Simulation summary

hydroxylated α-cristobalite SiO2(101) (single silanols, 4.9 OH/nm²), band of the torsion of OH bonded to Si (one mode per cell) at the reacting site before the step O-HfCl3* + tBuOH → O-HfCl2(OtBu)* + HCl (earlier: HfCl4 binds at O-H and loses Cl as HCl), cell area 1.6 nm²; rev-vdW-DF2 (remark: not checked against measurements); integrated IR absorption intensity per cell, polarised along the surface normal 2.9 km/mol